First-principles data

- film of hexagonal NiSb(10-10) on monoclinic YNbO4(010): r2SCAN+rVV10 shortest distance across 3.12 Å, interface dipole -0.14 eV
- film of fcc Cu(110) on orthorhombic SrGd2O4(001): r2SCAN+rVV10 (remark: this method failed a lab check: work of separation) work of separation 1.31 J/m²
- AlN(000-1)–TiPdGe interface: r2SCAN with HSE06 band edges (remark: this method failed its lab check) electron barrier 1.41 eV, hole barrier 4.20 eV
- SiGe(001)–VPt2 interface: r2SCAN with HSE06 band edges (remark: this method failed its lab check) electron barrier 0.86 eV, hole barrier 0.18 eV
- Si(111)–Lu3Si5 interface, with segregated Mg: r²SCAN interface energy 0.47 J/m²
- film of hexagonal HfB2(0001) on trigonal CaCd2Sb2(0001): r2SCAN+rVV10 shortest distance across 2.89 Å, interface dipole 0.97 eV
- 6H-SiC(0001)–ZrRu interface: r2SCAN with HSE06 band edges (remark: this method failed its lab check) electron barrier 1.05 eV, hole barrier 1.86 eV
- Er on ZnSe(001): r2SCAN with HSE06 band edges (remark: this method failed a lab check: a barrier's change between two contacts on one III–V crystal; this method failed a lab check: a barrier's change between two nitrides or other such compounds on Si or Ge; 4f levels left out) electron barrier 0.13 eV, hole barrier 2.16 eV